Formula  Symmetry  System  Theory  Remark  Substitutional energy [eV]
Zn4S2SeTe  Pm  As substituting for S (site 1 of 2), under -2.4% of biaxial strain in the (001) plane ({10-10} on the underlying hexagonal axes), 1 in 8  r²SCAN  doubtful: it includes the strain energy of another functional's geometry  2.15